Relaxed structures from a DFT study of the reaction H2 → H* + H* (dissociative adsorption) on bare Ge(100), with buckled dimers (p(2×2))

They can include metastable forms and reference structures, such as a clean host or a free molecule. Learned potentials proposed many of the starting structures, and made any amorphous part.

A slab (Ge56H18), relaxed in r2SCAN+rVV10 with the first 32 atoms held:
74
Lattice="11.3135 0 0 0 11.3135 0 0 0 25" pbc="T T F"
H 3.683 0.842 6.007
H 9.322 0.855 6
H 4.815 1.974 6.007
H 10.459 1.992 6
H 0.855 3.665 6
H 6.498 3.683 6.007
H 1.992 4.802 6
H 7.63 4.815 6.007
H 3.665 6.511 6
H 9.34 6.498 6.007
H 4.802 7.649 6
H 10.472 7.63 6.007
H 0.842 9.34 6.007
H 6.511 9.322 6
H 1.974 10.472 6.007
H 7.649 10.459 6
Ge 2.828 0 6.938
Ge 8.485 0 6.938
Ge 0 2.828 6.938
Ge 5.657 2.828 6.938
Ge 2.828 5.657 6.938
Ge 8.485 5.657 6.938
Ge 0 8.485 6.938
Ge 5.657 8.485 6.938
Ge 1.414 1.414 8.352
Ge 7.071 1.414 8.352
Ge 4.243 4.243 8.352
Ge 9.899 4.243 8.352
Ge 1.414 7.071 8.352
Ge 7.071 7.071 8.352
Ge 4.243 9.899 8.352
Ge 9.899 9.899 8.352
Ge 11.307 0.008 9.76
Ge 8.532 2.781 9.759
Ge 2.782 2.875 9.758
Ge 0.008 5.649 9.76
Ge 5.65 5.663 9.76
Ge 2.876 8.438 9.759
Ge 8.438 8.532 9.758
Ge 5.664 11.306 9.761
Ge 4.219 1.441 11.08
Ge 7.097 4.218 11.079
Ge 9.875 7.096 11.077
Ge 1.441 9.876 11.077
Ge 9.923 1.39 11.263
Ge 1.392 4.264 11.263
Ge 4.267 7.047 11.263
Ge 7.048 9.921 11.263
Ge 2.831 0 12.467
Ge 5.659 2.829 12.467
Ge 8.489 5.655 12.465
Ge 0.002 8.486 12.461
Ge 0.001 2.827 12.72
Ge 2.829 5.655 12.72
Ge 5.659 8.482 12.721
Ge 8.487 11.312 12.72
Ge 1.442 7.223 14.048
Ge 1.567 1.444 14.059
Ge 7.103 1.564 14.058
Ge 4.211 4.09 14.061
Ge 9.747 4.209 14.056
Ge 7.227 7.099 14.058
Ge 9.869 9.743 14.056
Ge 4.091 9.863 14.058
Ge 4.964 0.689 14.838
Ge 6.354 4.959 14.84
Ge 10.619 6.348 14.841
Ge 0.695 10.616 14.838
Ge 3.274 2.38 15.67
Ge 8.046 3.268 15.67
Ge 8.927 8.043 15.673
Ge 2.384 8.92 15.666
H 1.166 5.298 17.057
H 0.724 4.986 17.568

A slab (Ge56H18), relaxed in r2SCAN+rVV10 with the first 32 atoms held:
74
Lattice="11.3135 0 0 0 11.3135 0 0 0 25" pbc="T T F"
H 3.683 0.842 6.007
H 9.322 0.855 6
H 4.815 1.974 6.007
H 10.459 1.992 6
H 0.855 3.665 6
H 6.498 3.683 6.007
H 1.992 4.802 6
H 7.63 4.815 6.007
H 3.665 6.511 6
H 9.34 6.498 6.007
H 4.802 7.649 6
H 10.472 7.63 6.007
H 0.842 9.34 6.007
H 6.511 9.322 6
H 1.974 10.472 6.007
H 7.649 10.459 6
Ge 2.828 0 6.938
Ge 8.485 0 6.938
Ge 0 2.828 6.938
Ge 5.657 2.828 6.938
Ge 2.828 5.657 6.938
Ge 8.485 5.657 6.938
Ge 0 8.485 6.938
Ge 5.657 8.485 6.938
Ge 1.414 1.414 8.352
Ge 7.071 1.414 8.352
Ge 4.243 4.243 8.352
Ge 9.899 4.243 8.352
Ge 1.414 7.071 8.352
Ge 7.071 7.071 8.352
Ge 4.243 9.899 8.352
Ge 9.899 9.899 8.352
Ge 11.306 0.007 9.76
Ge 8.533 2.781 9.759
Ge 2.782 2.875 9.758
Ge 0.007 5.649 9.76
Ge 5.649 5.664 9.761
Ge 2.875 8.438 9.759
Ge 8.438 8.532 9.757
Ge 5.664 11.306 9.76
Ge 4.215 1.437 11.078
Ge 7.095 4.217 11.078
Ge 9.873 7.096 11.075
Ge 1.437 9.873 11.077
Ge 9.923 1.391 11.263
Ge 1.392 4.265 11.261
Ge 4.267 7.049 11.263
Ge 7.049 9.922 11.262
Ge 5.656 2.825 12.465
Ge 8.486 5.655 12.463
Ge 0 8.482 12.463
Ge 2.826 11.311 12.466
Ge 0.003 2.828 12.718
Ge 2.829 5.657 12.718
Ge 5.658 8.486 12.721
Ge 8.487 11.311 12.72
Ge 9.749 4.214 14.049
Ge 1.567 1.446 14.059
Ge 7.106 1.566 14.058
Ge 4.214 4.092 14.055
Ge 7.228 7.104 14.057
Ge 1.448 7.227 14.05
Ge 9.871 9.745 14.057
Ge 4.091 9.868 14.059
Ge 4.965 0.696 14.84
Ge 6.355 4.964 14.836
Ge 10.627 6.35 14.844
Ge 0.697 10.618 14.839
Ge 3.273 2.389 15.668
Ge 8.049 3.275 15.665
Ge 8.928 8.046 15.677
Ge 2.385 8.925 15.669
H 0.254 5.166 17.415
H 0.212 5.892 17.581

A slab (Ge56H18), relaxed in r2SCAN+rVV10 with the first 32 atoms held:
74
Lattice="11.3135 0 0 0 11.3135 0 0 0 25" pbc="T T F"
H 3.683 0.842 6.007
H 9.322 0.855 6
H 4.815 1.974 6.007
H 10.459 1.992 6
H 0.855 3.665 6
H 6.498 3.683 6.007
H 1.992 4.802 6
H 7.63 4.815 6.007
H 3.665 6.511 6
H 9.34 6.498 6.007
H 4.802 7.648 6
H 10.472 7.63 6.007
H 0.842 9.34 6.007
H 6.511 9.322 6
H 1.974 10.472 6.007
H 7.648 10.459 6
Ge 2.828 0 6.938
Ge 8.485 0 6.938
Ge 0 2.828 6.938
Ge 5.657 2.828 6.938
Ge 2.828 5.657 6.938
Ge 8.485 5.657 6.938
Ge 0 8.485 6.938
Ge 5.657 8.485 6.938
Ge 1.414 1.414 8.352
Ge 7.071 1.414 8.352
Ge 4.243 4.243 8.352
Ge 9.899 4.243 8.352
Ge 1.414 7.071 8.352
Ge 7.071 7.071 8.352
Ge 4.243 9.899 8.352
Ge 9.899 9.899 8.352
Ge 11.306 0.007 9.76
Ge 8.532 2.781 9.758
Ge 2.782 2.875 9.758
Ge 0.008 5.65 9.759
Ge 5.65 5.664 9.761
Ge 2.875 8.438 9.758
Ge 8.437 8.533 9.758
Ge 5.663 11.307 9.76
Ge 4.217 1.44 11.079
Ge 7.097 4.217 11.078
Ge 9.877 7.098 11.074
Ge 1.441 9.876 11.077
Ge 9.921 1.391 11.262
Ge 1.391 4.265 11.261
Ge 4.265 7.048 11.263
Ge 7.045 9.922 11.263
Ge 2.83 -0.001 12.466
Ge 5.657 2.829 12.466
Ge 8.488 5.659 12.459
Ge 0 8.488 12.462
Ge 8.482 0 12.719
Ge 0 2.827 12.719
Ge 2.827 5.656 12.719
Ge 5.655 8.485 12.721
Ge 7.223 7.097 14.049
Ge 1.565 1.444 14.056
Ge 7.098 1.564 14.058
Ge 4.207 4.089 14.059
Ge 9.744 4.208 14.054
Ge 1.442 7.222 14.053
Ge 9.864 9.747 14.054
Ge 4.088 9.865 14.061
Ge 4.959 0.692 14.841
Ge 6.349 4.96 14.837
Ge 10.618 6.347 14.834
Ge 0.689 10.619 14.835
Ge 3.267 2.385 15.671
Ge 8.041 3.269 15.668
Ge 8.924 8.038 15.661
Ge 2.376 8.929 15.665
H 5.225 8.05 17.132
H 5.97 8.066 17.127

A slab (Ge56H18), relaxed in r2SCAN+rVV10 with the first 32 atoms held:
74
Lattice="11.3135 0 0 0 11.3135 0 0 0 25" pbc="T T F"
H 3.683 0.842 6.007
H 9.322 0.855 6
H 4.815 1.974 6.007
H 10.459 1.992 6
H 0.855 3.665 6
H 6.498 3.683 6.007
H 1.992 4.802 6
H 7.63 4.815 6.007
H 3.665 6.511 6
H 9.34 6.498 6.007
H 4.802 7.649 6
H 10.472 7.63 6.007
H 0.842 9.34 6.007
H 6.511 9.322 6
H 1.974 10.472 6.007
H 7.649 10.459 6
Ge 2.828 0 6.938
Ge 8.485 0 6.938
Ge 0 2.828 6.938
Ge 5.657 2.828 6.938
Ge 2.828 5.657 6.938
Ge 8.485 5.657 6.938
Ge 0 8.485 6.938
Ge 5.657 8.485 6.938
Ge 1.414 1.414 8.352
Ge 7.071 1.414 8.352
Ge 4.243 4.243 8.352
Ge 9.899 4.243 8.352
Ge 1.414 7.071 8.352
Ge 7.071 7.071 8.352
Ge 4.243 9.899 8.352
Ge 9.899 9.899 8.352
Ge 11.312 0.009 9.763
Ge 8.529 2.785 9.758
Ge 2.784 2.875 9.755
Ge 0.002 5.649 9.765
Ge 5.639 5.672 9.759
Ge 2.87 8.446 9.764
Ge 8.446 8.518 9.755
Ge 5.67 11.304 9.756
Ge 4.219 1.434 11.072
Ge 7.1 4.239 11.068
Ge 9.881 7.103 11.099
Ge 1.431 9.875 11.093
Ge 7.054 9.91 11.243
Ge 9.924 1.397 11.259
Ge 1.396 4.264 11.257
Ge 4.253 7.047 11.269
Ge 5.669 2.834 12.435
Ge 2.839 0.005 12.473
Ge 8.502 5.626 12.471
Ge 0.032 8.466 12.484
Ge 0.016 2.819 12.717
Ge 2.793 5.675 12.731
Ge 5.67 8.48 12.709
Ge 8.527 11.261 12.694
Ge 7.034 1.438 13.977
Ge 4.181 4.073 14.016
Ge 9.89 4.343 14.023
Ge 7.275 7.142 14.047
Ge 1.565 1.428 14.069
Ge 1.362 7.186 14.076
Ge 9.881 9.705 14.076
Ge 4.08 9.824 14.058
Ge 6.232 5.096 14.8
Ge 0.705 10.586 14.831
Ge 4.901 0.653 14.861
Ge 7.978 3.345 15.187
Ge 10.764 6.241 15.305
Ge 2.372 8.883 15.643
Ge 3.26 2.398 15.674
Ge 8.947 8.028 15.723
H 8.165 3.085 16.69
H 11.247 5.71 16.672

A slab (Ge56H18), relaxed in r2SCAN+rVV10 with the first 32 atoms held:
74
Lattice="11.3135 0 0 0 11.3135 0 0 0 25" pbc="T T F"
H 3.683 0.842 6.007
H 9.322 0.855 6
H 4.815 1.974 6.007
H 10.459 1.992 6
H 0.855 3.665 6
H 6.498 3.683 6.007
H 1.992 4.802 6
H 7.63 4.815 6.007
H 3.665 6.511 6
H 9.34 6.498 6.007
H 4.802 7.648 6
H 10.472 7.63 6.007
H 0.842 9.34 6.007
H 6.511 9.322 6
H 1.974 10.472 6.007
H 7.648 10.459 6
Ge 2.828 0 6.938
Ge 8.485 0 6.938
Ge 0 2.828 6.938
Ge 5.657 2.828 6.938
Ge 2.828 5.657 6.938
Ge 8.485 5.657 6.938
Ge 0 8.485 6.938
Ge 5.657 8.485 6.938
Ge 1.414 1.414 8.352
Ge 7.071 1.414 8.352
Ge 4.243 4.243 8.352
Ge 9.899 4.243 8.352
Ge 1.414 7.071 8.352
Ge 7.071 7.071 8.352
Ge 4.243 9.899 8.352
Ge 9.899 9.899 8.352
Ge 11.307 0.005 9.763
Ge 8.521 2.793 9.756
Ge 2.788 2.869 9.757
Ge 0.013 5.648 9.757
Ge 5.643 5.671 9.76
Ge 2.874 8.439 9.762
Ge 8.445 8.526 9.758
Ge 5.665 11.3 9.757
Ge 4.225 1.432 11.076
Ge 7.085 4.226 11.078
Ge 9.881 7.087 11.076
Ge 1.439 9.873 11.089
Ge 9.914 1.4 11.251
Ge 1.404 4.27 11.258
Ge 4.261 7.053 11.273
Ge 7.043 9.91 11.259
Ge 5.62 2.854 12.446
Ge 8.457 5.693 12.444
Ge 2.827 0.008 12.471
Ge 11.303 8.487 12.473
Ge 0.007 2.826 12.701
Ge 2.836 5.646 12.737
Ge 5.667 8.479 12.737
Ge 8.488 11.307 12.701
Ge 7.016 1.507 13.997
Ge 9.809 4.301 13.993
Ge 1.56 1.452 14.065
Ge 4.258 4.099 14.054
Ge 7.213 7.054 14.052
Ge 1.457 7.233 14.064
Ge 9.859 9.754 14.067
Ge 4.083 9.862 14.063
Ge 0.689 10.624 14.843
Ge 4.883 0.706 14.862
Ge 10.612 6.434 14.86
Ge 6.128 5.185 15.221
Ge 7.894 3.423 15.255
Ge 3.246 2.439 15.666
Ge 8.873 8.067 15.666
Ge 2.381 8.937 15.673
H 8.312 3.006 16.675
H 5.807 5.507 16.692
